DFT results

Q: What does r2SCAN with HSE06 band edges give for Co incorporated on the Zr sublattice in cubic Mg6ZrO8 [Fm-3m, cubic] (remark: The perfect crystal gains by a distortion that a defect or a carrier set off in another calculation, so it is probably unstable at 0 K, and these numbers are for the undistorted form; Its formation energy is below zero at every Fermi level, so either the crystal takes up this defect in bulk, or a competing phase that would limit it isn't listed)?
A: The transition level above valence band (+1/0) is 0.99 eV, the transition level below conduction band (+1/0) is 5.22 eV, the transition level above valence band (0/-1) is 2.51 eV, the transition level below conduction band (0/-1) is 3.70 eV, the transition level above valence band (-1/-2) is 5.11 eV and the transition level below conduction band (-1/-2) is 1.10 eV.

Task: estimate the DFT-r2SCAN result for a vacant Si site neighboring an interstitial O atom in β-Si3N4 (remark: v_Si–O_i(0) can rearrange into a lower defect; v_Si–O_i(-1) can rearrange into a lower defect; v_Si–O_i can rearrange into a lower defect).
Answer: transition level above valence band (0/-1) 0.91 eV